Calculated properties

formula; space group; case; method; remark; result
gas-phase dissociative electron attachment e⁻ + BCl3(OMe2) → BCl2(OMe2) + Cl⁻; -; -; r2SCAN-D4//ωB97X-D3(BJ); not checked against measurements; thermochemical threshold energy at 0 K 1.17 eV
gas-phase reaction BiH2(NiPr2) → BiH + HNiPr2; -; -; ωB97M(2)//PBE0-D3(BJ); "not checked against measurements; spin-orbit coupling is treated only roughly"; reaction enthalpy at 298 K -28.5 kJ/mol
rutile TiO2; P4_2/mnm; point defect V_Ti, charge 0, spin 1, about C1 symmetry, nucleus: O with 2 Ti at 1.80 Å, 2.49 Å from the atom with the most spin; r2SCAN on HSE06 geometries; the state is in doubt; "quadrupole coupling eQVzz/h of ¹⁷O -0.90 MHz; net spin on the atom (in its Voronoi cell) 0.017 electrons"
bare Cu(111); -; "reaction AlMe2(OiPr) → AlMe(OiPr)* + Me* (AlMe2(OiPr) = isopropoxodimethylaluminium) at a full inhibitor layer of acetylacetone (enol) (bound by Hacac → C5H7O2* + ½ H2; 2.7 per nm²), 1.48 nm² cell"; rev-vdW-DF2//r2SCAN+rVV10; "not checked against measurements; the inhibitors move aside, over an unknown barrier; the top may be a constrained point on the way into the layer"; "transition-state energy (relative to the separated reactants) -0.08 eV; shift of the transition-state energy by the inhibitor (inhibited less uninhibited surface, each at its best site) 0.66 eV"
an O vacancy near the interface of Al2O3 on GaN(0001); -; 0.8 Å into the amorphous Al2O3 from interface 1, the Ga face, (0001), of GaN against Al2O3, at a site bonded to 2 Al + 1 Ga; HISS; "one site in one model; a lower structure may be missing; the same calculation in HSE06 missed its lab check"; transition level above valence band of GaN (+2/0) 2.47 eV
Co(CH2CCH2)(CO)3/Co(0001); -; -; r2SCAN+rVV10//rev-vdW-DF2; "the same calculation in rev-vdW-DF2 missed its lab check; its magnetic state may differ from rev-vdW-DF2's"; formation energy (against Co(s), CH4(g), H2O(g) and H2(g)) 8.10 eV
substitution of C2H4N4 for H2O in aqueous [Ni(H2O)6]²⁺ to form [Ni(C2H4N4)(H2O)5]²⁺; -; ligand, in any protonation state: 3-amino-1,2,4-triazole; LC-ωPBE-D3(BJ)/SMD//B3LYP-D4 with no outer waters; "the same calculation in ωB97M-V/SMD missed its lab check; the method's mean absolute error on like measurements is 8.8 log units"; log10 of the binding constant at 25 °C 5.0
H-passivated Si(001)-(2×1); -; neutral Te atom on Si's site, 2.36 nm² cell; r2SCAN+rVV10; this method missed its lab check; segregation energy from the ninth atomic layer to the top atomic layer, with that site's H gone to the gas as ½ H2 (negative if favourable) -1.55 eV
In-Ga-Zn oxide (amorphous, 3:1:2 metal atomic ratio); -; "In atom (bonded to 6 O; to 5 O without the defect; 2.59 Å from the defect) at interstitial H (charge -1; as a hydroxyl; nearest metals In at 2.6 Å, In at 2.6 Å, Ga at 2.7 Å, Zn at 2.8 Å and In at 3.1 Å)"; r²SCAN; "not checked against measurements; a learned potential made the glass; it may ionize in a larger cell; metals trap two of the electrons, and in HSE06 such forms are almost never as stable as charge +1; without the cell's charged background, about 0.2 eV higher per unit of positive charge; with the core hole its sign may differ"; "initial-state In 1s binding-energy shift (relative to its element's mean in the defect-free film) 0.41 eV; initial-state In 1s binding-energy shift (relative to the same atom without the defect) -0.36 eV"
amorphous In-Ga-Zn oxide (In:Ga:Zn = 3:1:1); -; "Zn atom (neighbours O at 1.97, 1.97, 1.99 and 2.11 Å; nearest metal In at 3.09 Å), defect-free, quenched sample 3"; r²SCAN; "not checked against measurements; a learned potential made the glass"; initial-state Zn 1s binding-energy shift (relative to its element's mean in the defect-free film) -0.12 eV
a-InGaZnO4 model prepared by cooling at 270 K/ps; -; "Zn atom (bonded to 4 O; to 5 O without the defect; 2.23 Å from the defect) at an O vacancy holding one H (charge +1; as H on metal; the missing O was bonded to 2 In, 1 Ga and 1 Zn; nearest metals Ga at 1.8 Å, Zn at 2.2 Å, In at 2.6 Å, In at 2.8 Å and Ga at 3.3 Å)"; r²SCAN; "not checked against measurements; a learned potential made the glass; without the cell's charged background, about 0.2 eV higher per unit of positive charge; with the core hole its sign may differ"; "initial-state Zn 1s binding-energy shift (relative to its element's mean in the defect-free film) 0.40 eV; initial-state Zn 1s binding-energy shift (relative to the same atom without the defect) 0.06 eV"
NiAl; Pm-3m; [001] step on the (110) surface, unreconstructed, one layer high, from the vicinal (430) surface with terraces 14.2 Å wide, second lowest-energy edge termination in PBEsol at midway chemical potentials, whose least coordinated atom is Ni with 8 neighbours, with 0.5 fewer Al atoms per period than the crystal and its terraces would have, for the Ni atom with 8 neighbours within 2.98 Å; GGA-PBEsol; -; "outward displacement from the bulk site (normal to the vicinal surface) -0.17 Å; mean change in its bond lengths from the bulk -2.4 %; centre of its occupied d states (relative to the Fermi level) -1.55 eV"
gaseous ZnCl(NEtMe); -; name: chloro(ethylmethylamido)zinc; binary-encounter-Bethe (BEB) theory on Hartree-Fock orbitals with an ωB97M-V threshold; not checked against measurements; "total electron-impact ionization cross section at 50 eV 14.8 Å²; total electron-impact ionization cross section at 70 eV 15.8 Å²; total electron-impact ionization cross section at 100 eV 15.6 Å²; total electron-impact ionization cross section at 200 eV 12.7 Å²; total electron-impact ionization cross section at 500 eV 7.74 Å²; total electron-impact ionization cross section at 1000 eV 4.81 Å²"
NiSi2; Fm-3m; point defect Ni_i; r²SCAN; "not checked against measurements; an unusually small prefactor, for which the harmonic approximation is untested"; Vineyard attempt frequency 0.051 THz
gas-phase ion-pair formation e⁻ + SnCpMe3 → SnMe3⁺ + Cp⁻ + e⁻; -; -; B2GP-PLYP-D3(BJ)//ωB97X-D3(BJ); not checked against measurements; thermochemical threshold energy at 0 K 7.02 eV
an O vacancy near the interface of amorphous Hf0.5Zr0.5O2 on amorphous SiO2; -; 2.7 Å into the amorphous Hf0.5Zr0.5O2 from interface 1, at a site bonded to 2 Hf + 1 Zr; HSE; "one site in one model; a metastable level; the glass itself may hold the carrier; includes a wider rearrangement of the stack; not converged with the cell's size; a lower structure may be missing; this method missed its lab check; includes rebonding"; "vertical level above valence band of amorphous Hf0.5Zr0.5O2 (charge +1 to +2) 2.97 eV; relaxation energy after the vertical transition (charge +1 to +2) 1.76 eV; mass-weighted displacement ΔQ between the charge states (+2/+1) 7.1 amu^½ Å"
In-Ga-Zn oxide (amorphous, 4:1:1 metal atomic ratio); -; "O vacancy holding one H (charge 0; as H on metal; the missing O was bonded to 1 In and 2 Ga; nearest metals In at 1.9 Å, Zn at 2.0 Å, In at 2.4 Å, In at 2.5 Å and Ga at 3.4 Å)"; r²SCAN; "not checked against measurements; a learned potential made the glass; the structure isn't a minimum in HSE06; this form is never the stable one in HSE06"; "standard deviation of the whole ESR pattern from In, Ga and H hyperfine splittings 355.0 mT; standard deviation of the whole ESR pattern from In, Ga and H hyperfine splittings (without the nucleus that adds most) 6.1 mT; participation ratio of the spin (as a share of a cell of about 170 atoms) 0.044"
gaseous SnCl2(NMe2); -; name: dichloro(dimethylamido)tin; PBE0-D3(BJ)//ωB97X-D3(BJ); not checked against measurements; "vertical ionization energy 8.70 eV; adiabatic ionization energy 8.02 eV; vertical electron affinity 2.39 eV; adiabatic electron affinity 2.97 eV; anion vertical detachment energy 3.55 eV"
(001)-oriented Ga2O3 surface; C2/m; β-gallia-type structure, axes b < c < a, β = 104°, 17.0 Å slab, relaxed in the 1×1 cell, cut between atomic planes 0.71 Å apart, with O outermost on both sides; r²SCAN; "may depend on the slab's thickness; may be a surface state"; depth of the highest filled level below the vacuum level 7.06 eV
HfCl4 adsorbed on bare amorphous HfO2; -; coverage 0.84 per nm², intact; r2SCAN+rVV10; "partly dissociated, with a bond stretched by over 18%; one small patch, and a learned potential made the glass; at best metastable, as a reacted form is lower in r2SCAN+rVV10"; "net Bader charge on the adsorbate -0.10 e; vacuum level shift on adsorption 1.06 eV"
a stack of nitrided SiO2 on 4H-SiC(11-20); -; interface 2; HSE; "one small model of the interface; this method missed its lab check"; "valence band offset (VBM of 4H-SiC less that of amorphous SiO2) 2.60 eV; conduction band offset (CBM of amorphous SiO2 less that of 4H-SiC) 1.74 eV"
aqueous cleavage of the Si-B bond of Si(OH)3-BH3⁻ (a cluster model of boron-doped silicon) by water; -; 3 further explicit waters, in pure water, direct path with no adduct; ωB97M-V/C-PCM//B3LYP-D4; "this method missed its lab check; the change with temperature is unreliable"; "log10 of the Eyring rate per bond in s⁻¹ (80 °C, in pure water) -8.9; log10 of the Eyring rate per bond in s⁻¹ (160 °C, in pure water) -6.6"
3C-SiC; F-43m; Ga on Si's site, charge -1; GGA-PBEsol; -; on-site force constant of Ga (in any direction) 17.9 eV/Å²
two-atom system of uncharged Na and In in free space; -; lowest electronic state found, the interaction energy over the bare nuclei's repulsion; scalar-relativistic r2SCAN; not checked against measurements; "screening function (0.5 Å apart) 0.0677; screening function (0.6 Å apart) 0.0461; screening function (0.7 Å apart) 0.0327; screening function (0.8 Å apart) 0.0240; screening function (0.9 Å apart) 0.0176; screening function (1 Å apart) 0.0125"
β-Ga2O3:Ta (C2/m) with [Ta] = 1.6×10²¹ cm⁻³ (4.17% of the Ga sites); -; periodic array of neutral dopants, site beside 6 O, at the undoped r2SCAN lattice, no spin-orbit coupling; HSE06 on r2SCAN geometries; not checked against measurements; "mean energy of the majority-spin Ta d level in the conduction band (above the valence band edge) 6.01 eV; bottom of the majority-spin Ta d level in the conduction band (above the valence band edge) 5.94 eV; top of the majority-spin Ta d level in the conduction band (above the valence band edge) 6.09 eV; filling of the majority-spin Ta d level in the conduction band 0.0 %; share on Ta of the majority-spin Ta d level in the conduction band 73 %"
clean Si(001) 2×1; -; "reaction Si3H8(g) → Si2H5* + SiH3* (dissociative adsorption; the two halves go to facing atoms of two dimer rows) at whichever two nearby dimer atoms give the lowest path (bare Si and bare Si), 2.36 nm² cell"; transition-state theory on r2SCAN+rVV10; "this method missed its lab check on barriers; a lower path may exist; a state with two lone dangling bonds may have a lower, spin-polarized form; its electronic state is in doubt"; "log10 of the rate constant of crossing the barrier in s⁻¹ (from the adsorbed state, 800 °C) 8.0; log10 of the rate constant of crossing the barrier in s⁻¹ (from the adsorbed state, 1000 °C) 8.8"
a 3-atom Ni cluster on bare β-Si3N4(0001); -; lowest flat-lying form; r2SCAN+rVV10; "its magnetic state differs between methods; the surface is metastable, as it has a lower form"; "shortest Ni-Ni distance within the cluster 2.34 Å; shortest distance to a surface N atom 1.82 Å; net Bader charge on the cluster 0.79 e; net Hirshfeld spin moment on the cluster 3.6 μB; adhesion energy against the free cluster frozen in this shape (positive if bound) 9.58 eV"
the reaction HCO* → CH* + O* on Rh(111) precovered with 4.0 C per nm²; -; 1.01 nm² cell; harmonic transition-state theory on r2SCAN+rVV10//rev-vdW-DF2; "the same calculation in rev-vdW-DF2 missed its lab check on clean surfaces' barriers; the layer rearranges into a higher form than its reference, and a lower one may exist; the slab's lower magnetic state isn't used"; "log10 of the forward rate constant in s⁻¹ (200 °C) -3.9; log10 of the forward rate constant in s⁻¹ (300 °C) -1.0; log10 of the forward rate constant in s⁻¹ (400 °C) 1.1; log10 of the backward rate constant in s⁻¹ (300 °C, per site at unit coverages) -1.5"
5-layer stack of GaSe in AbbA BccB CaaC AbbA BccB stacking; -; sites lettered from the bottom, anions in capitals; HSE06 on r2SCAN+rVV10 geometries; not checked against measurements; calculated band gap 2.0 eV
polar orthorhombic (Pca21) ZrO2 with Y on 3.12% of the cation sites and V on 3.12% of the cation sites; -; stress-free, one quasi-random Zr30YVO64 cell; DFT-LDA; not checked against measurements; "lattice constant a 5.227 Å; lattice constant b 5.016 Å; lattice constant c 5.036 Å"
CH3CHCHC/Mo(110); -; -; r2SCAN+rVV10//rev-vdW-DF2; the same calculation in rev-vdW-DF2 missed its lab check; formation energy (against CH4(g) and H2(g)) 2.72 eV
Co single atom + V_Se(top) in free-standing 1H-MoSe2 monolayer; -; -; HSE06+rVV10 on r2SCAN+rVV10 geometries; the same calculation in r2SCAN+rVV10 missed its lab check; "binding energy (at its deepest site, against the free atom, positive if bound) 3.43 eV; energy relative to the free atom (at the transition state for passing through) 0.07 eV; energy relative to an adatom on the pristine sheet (at its deepest site) -2.31 eV; energy relative to an adatom on the pristine sheet (at the transition state for passing through) 1.19 eV"